Q: What does HSE06 on r2SCAN geometries give for an O atom (bonded to 3 In and 1 Zn; 3.68 Å from the defect) at an O vacancy (charge +2; the missing O was bonded to 1 In and 3 Zn; nearest metals Zn at 2.0 Å, Zn at 2.3 Å, In at 2.6 Å, Zn at 2.7 Å and Zn at 3.3 Å) in amorphous In-Zn oxide (In:Zn = 1:3) (remark: such values missed their lab check; a learned potential made the glass)?
A: The nuclear quadrupole coupling constant C_Q of ¹⁷O is 3.77 MHz.

Q: What does RPBE + Boltzmann transport with electron-phonon scattering give for D022-TiGa$_{3}$ [I4/mmm] (remark: the same calculation in r2SCAN missed its lab check on Hall coefficients for a constant mean free path)?
A: The weak-field ordinary Hall coefficient at 295 K with the magnetic field along the a axis is -0.162 ×10⁻¹⁰ m³/C, the low-field ordinary Hall coefficient R$_{H}$ at 295 K for B ∥ c is 1.69 ×10⁻¹⁰ m³/C, the low-field ordinary Hall constant at 295 K, averaged over field directions (positive if hole-like) is 0.454 ×10⁻¹⁰ m³/C and the phonon-limited μ$_{H}$ at 295 K (from directional averages) is 3.3 cm²/(V s).